Simulation summary

Crystal  Case  Theory  Remark  Result
amorphous Si3N4 with 4.3×10¹⁴ cm⁻² NH2 and 4.3×10¹⁴ cm⁻² NH  reaction N-H* + HfCl4 → N-HfCl3* + HCl at a full inhibitor layer of methanesulfonic acid (bound by MeSO3H + NH2* → CH3SO3* + NH3; 3.4 per nm²), less one molecule per cell,, simulation cell cross-section 1.16 nm²  optB88-vdW//r²SCAN+rVV10  not checked against measurements; its edge-sharing tetrahedra may be unusually reactive; one patch of a glass that a learned potential made; the slab has a lower form  reaction energy (from the separated reactants to the adsorbed products) -0.54 eV; reaction energy (from the separated reactants to the separated products) -0.06 eV
reaction RuCp(CO)* → Ru(CO)* + (Cp)* on Ru(0001)  -  RPBE//rev-vdW-DF2  this method puts whole depositions too far uphill  reaction energy (each species adsorbed separately) 0.52 eV
amorphous AlN  reaction Al-N + NH3 → Al-NH2 + H-N of one molecule with one Al-N bond, at one 1.84 Å bond picked as typical, with the attacked Al bonded to 4 N, and the leaving N to 4 Al at angles of 85°, 126° and 129° to the bond  rev-vdW-DF2 on r²SCAN+rVV10 geometries  the same calculation in r2SCAN+rVV10 missed its lab check on reaction energies; a learned potential made the glass; other bonds change too; the search is unsure in glasses with a metal; the attacked bond doesn't fully break; includes a lasting rearrangement of the glass  reaction energy (from the free gas and the empty glass, negative if favourable) 2.22 eV
amorphous TiO2 surface with an OH density of 4.1 nm⁻²  reaction O-H* + Hf(NMe2)4 → O-Hf(NMe2)3* + HNMe2 (Hf(NMe2)4 = tetrakis(dimethylamido)hafnium) at a full inhibitor layer of aniline (bound by aniline + OH* → C6H6N* + H2O; 2.7 per nm²), less one molecule per cell,, simulation cell cross-section 1.46 nm²  optB88-vdW//r²SCAN+rVV10  not checked against measurements; one patch of a glass that a learned potential made  reaction energy (from the separated reactants to the adsorbed products) -3.36 eV
α-phase Al2O3(0001) surface after hydroxylation, with an areal density of bridging OH of 15.3 nm⁻²  reaction O-H* + Al(OiPr)3 → O-Al(OiPr)2* + iPrOH (first ligand exchange), periodic surface cell, 1.37 nm²  r²SCAN+rVV10  not checked against measurements; other bonds change too  reaction energy (from the separated reactants to the separated products) -1.61 eV
amorphous SiO2 surface with an OH density of 4.1 nm⁻²  reaction O-H* + CoCp2 → O-Co(C5H5)* + CpH (CoCp2 = bis(cyclopentadienyl)cobalt) at a full inhibitor layer of bis(dimethylamino)dimethylsilane (bound by SiMe2(NMe2)2 + H* → SiC4H12N* + C2H7N; 2.1 per nm²), less one molecule per cell,, simulation cell cross-section 1.45 nm²  HSE06-D3(BJ)//r²SCAN+rVV10  not checked against measurements; one patch of a glass that a learned potential made; the reference layer relaxed to a lower form; the slab has a lower form  reaction energy (from the separated reactants to the adsorbed products) -0.33 eV; reaction energy (from the separated reactants to the separated products) 0.46 eV
GaN(10-10), with one NH2 on each top Ga and one H on each top N  reaction N-GaMe2* + NH2 → N-GaMe(CH2)* + NH3 (hydrogen abstraction by a radical; following N-H* + GaMe3 → N-GaMe2* + CH4; the grafted Ga is bonded to one N and one NH2 of the surface), 0.99 nm² cell  HSE06-D3(BJ)//r²SCAN+rVV10  not checked against measurements  reaction energy (from the separated reactants to the separated products) -0.40 eV; reaction energy (from the separated reactants to the separated products, at the best site found) -0.46 eV; reaction energy (from the separated reactants to the adsorbed products, before desorption) -0.71 eV; desorption energy of the gaseous product 0.31 eV
bare Mo(110)  reaction BuCCH → C6H9* + H* (by C-H scission; BuCCH = 1-hexyne), 1.12 nm² cell  rev-vdW-DF2//r²SCAN+rVV10  not checked against measurements  reaction energy (from the separated reactants to the adsorbed products) -4.28 eV
reaction Me-amd* + HI* → HMe-amd* + I* on Cu(111)  HMe-amd: N,N'-dimethylacetamidine, Me-amd: N,N'-dimethylacetamidinate  r²SCAN+rVV10//rev-vdW-DF2  not checked against measurements  reaction energy (each species adsorbed separately) -1.74 eV
surface reaction CHNH2_ads → CHNH_ads + H_ads on NiAl(110), Al/Ni termination  -  rev-vdW-DF2  not checked against measurements  reaction energy (each species adsorbed separately) -0.26 eV
loss of one Cl atom from adsorbed SiClF to the surface, forming SiF* and Cl*, on Si-terminated CoSi2(111)  -  RPBE//rev-vdW-DF2  not checked against measurements  reaction energy (each species adsorbed separately) 0.04 eV
splitting of surface-bound SiHN(C(CH3)(NCH3))(CH3) into surface-bound SiN(C(CH3)(NCH3))(CH3) and one hydrogen adatom on the (111) face of iridium  -  r²SCAN+rVV10//rev-vdW-DF2  not checked against measurements  reaction energy (each species adsorbed separately) 0.02 eV
CCHCHC(O)CHC* → CCHCHCCHC* + O* on Rh(111)  -  rev-vdW-DF2  not checked against measurements  reaction energy (each species adsorbed separately) -0.36 eV
the reaction SiH2OH* → SiHOH* + H* on Si-terminated tetragonal WSi2(112)  -  r²SCAN+rVV10//rev-vdW-DF2  not checked against measurements  reaction energy (each species adsorbed separately) -0.32 eV
SiH3CH3* → CH3* + SiH3* on Si-terminated IrSi(011) (b < a < c)  -  optB88-vdW//rev-vdW-DF2  not checked against measurements  reaction energy (each species adsorbed separately) -1.36 eV
α-AlF3(01-12) at its sixfold site  ligand transfer F* + SiCl4 → Cl* + SiFCl3, which hands Cl to a top Al atom (originally bonded to 6 F; already with 1 Cl in place of as many F), 1.92 nm² cell  HSE06-D3(BJ)//r²SCAN+rVV10  not checked against measurements; the product has a lower form  reaction energy (from the separated reactants to the separated products) 1.59 eV; desorption energy of the gaseous product 1.20 eV